At the harmonic transition-state theory on RPBE//rev-vdW-DF2 level, the reaction RhCp(CO)2* + H* → Rh(CO)2* + CpH* on Rh(111) (remark: a ligand is bound by another atom than usual; the path may rise further; only an estimate, as no saddle converged) shows a log10 of the reverse reaction rate per site in s⁻¹ at unit coverages and 300 °C of 10.8. According to RPBE on rescaled PBEsol geometries, a freestanding 0.73-nm-thick (110)-oriented thin film of nickel (Fm-3m) (thickness of 6 atomic planes) (remark: this method missed its lab check on elements' work functions) has a WF of 4.20 eV. At the HSE06 hybrid DFT level, a Si vacancy near the interface of HfO2 on Si(001) (1.6 Å into the Si from interface 2, the lower (001) face of Si against HfO2, at a site bonded to 4 Si, Fermi level at the VBM of Si, against Si) (remark: one site in one model; the defect moves or rebonds away from this site; includes a wider rearrangement of the stack; not converged with the cell's size; not checked against measurements) shows a formation energy of the +2 charge state of 1.13 eV and a formation energy of the +1 charge state of 1.47 eV. At the r2SCAN+rVV10//rev-vdW-DF2 level, the reaction CH2C(CH2)NC(CH2)N* → CH2C(CH2)N* + CH2CN* on Ni/Si-terminated NiSi(010) (axes b < a < c) (remark: not checked against measurements; the surface itself rearranges) shows a ΔE_rxn (species adsorbed separately) of -0.49 eV. At the r2SCAN+rVV10 level, the reaction Ge-Se + CH3OH → Ge-OCH3 + H-Se of one molecule with one Ge-Se bond in a-GeSe (reaction at the bond whose TS lies lowest of those examined) (remark: barely checked against measurements; a learned potential made the glass; probably about 0.2 eV too low, to judge by coupled cluster on molecules; a higher saddle may lie on the way) shows an activation energy relative to the molecule's lowest-energy state next to the bond of 1.27 eV. According to optB88-vdW//rev-vdW-DF2, SiH2F2 adsorbed on Si/Ti-terminated Ti5Si3(0001) (remark: the same calculation in rev-vdW-DF2 missed its lab check on binding energies; the program warned about an electronic state) has a ΔG_ads (harmonic approximation, 200 °C, 10 Pa) of -0.96 eV, a ΔG_ads (harmonic approximation, 300 °C, 10 Pa) of -0.69 eV and a ΔG_ads (harmonic approximation, 400 °C, 10 Pa) of -0.42 eV. According to LAK on r2SCAN geometries, a Ga atom (bonded to 6 O; to 5 O without the defect; 2.54 Å from the defect) at interstitial H (charge +1; as a hydroxyl; nearest metals Ga at 2.5 Å, Zn at 2.6 Å, Zn at 2.8 Å, In at 2.9 Å and In at 2.9 Å) in amorphous 2:3:1 indium-gallium-zinc oxide (remark: such values missed their lab check; a learned potential made the glass) has a ⁷¹Ga quadrupole coupling constant (C_Q) of -23.7 MHz. At the r2SCAN meta-GGA level, Sb_W substitutional defect in amorphous Ta40W35Si25 (mean across local environments, one per site) (remark: a learned potential made the glass) shows a Bader charge on the Sb atom of -0.56 e, a Bader atomic volume of Sb of 20.2 Å^3, a magnetic moment of the antimony atom, m(Sb) of 0 Bohr magnetons and a separation of the antimony atom from its closest neighbor of 2.60 Å.